Simulation summary

TiCuSb (No. 139), neutral interstitial copper (Cu_i), supercell size: 30 atoms by r²SCAN+SOC → electronic DOS in a window of about ±0.4 eV centered on the Fermi energy 0.606 states/eV per atom
SrMg2Zn9 (No. 12), neutral helium interstitial (He_i), 36-atom cell, chemical potentials of the pure elements by PET-MAD-S 1.6 (machine-learned potential) → energy of formation 1.91 eV